Crystal	Space group	Theory	Remark	Result
Zn₄Se₃S	P4̄3m, #215	PET-MAD-S 1.6 (machine-learned potential)	-	E_f -0.90 eV/atom
Na₂LiGaI₄	I4/mmm, #139	HISS+SOC	-	calculated energy gap 2.76 eV
Cd₂GeSiN₄	I4̄, #82	MACE-MPA-0+D3(BJ) (machine-learned potential)	without LO-TO splitting	maximum zone-center phonon frequency (no LO-TO splitting) 799 cm⁻¹
Ba2GaSbO6	Fm-3m	HSE	-	calculated energy gap 2.17 eV